Rb2KFeF6 (space group Fm-3m, cubic) / GGA-PBEsol (remark: doubtful) / mean electron effective mass 8.71 m_e